Computed values

Task: estimate the PBE+D3 result for BiLuO3 (space group P3m1).
Answer: volume 14.4 Å³/atom